When Nb₂Te₃ (C2/m) (r2SCAN-relaxed structure, b < c < a) is calculated with HSE06 (remark: without dispersion, so weakly bound layers or chains may lie too far apart), the ρλ (constant λ, from direction-averaged σ) is 60.4 ×10⁻¹⁶ Ω m².
When InCu₂Lu₂ (P4/mbm) (at the r2SCAN equilibrium geometry) is calculated with r2SCAN with spin–orbit coupling, the resistivity–mean free path product for transport along a, constant-λ approximation is 18.1 ×10⁻¹⁶ Ω m², the ρ₀λ product along c (constant mean free path approximation) is 7.92 ×10⁻¹⁶ Ω m² and the ρλ (constant λ, from direction-averaged σ) is 12.7 ×10⁻¹⁶ Ω m².